{"formula": "HfO2", "sg": "Pca21", "case": "Al on Hf's site next to N on O's site, charge +1, spin 1/2, on the O site with 3 Hf at a mean 2.10 Å, about C1 symmetry, nucleus: Hf with 7 O at 2.05 to 2.27 Å, 3.06 Å from the atom with the most spin", "xc": "PBEsol on HSE06 geometries", "remark": "the electron may be partly the host's own; the isotropic part lacks core polarization", "¹⁷⁷Hf Fermi contact hyperfine interaction [MHz]": 32.1, "axial part (A∥ − A_iso)/2 of the ¹⁷⁷Hf hyperfine tensor [MHz]": 2.81}